Simulation summary

When a random solid solution of NiMgGeO$_{4}$ in Fd-3m is calculated with r²SCAN+U, the average Ni–O nearest-neighbor distance is 2.07 Å and the average Mg–O nearest-neighbor distance is 2.06 Å.

We ran r²SCAN on the (111) surface of PdAl in P213 (ending in Al over 3 Pd) and found that its workfunction is 4.52 eV.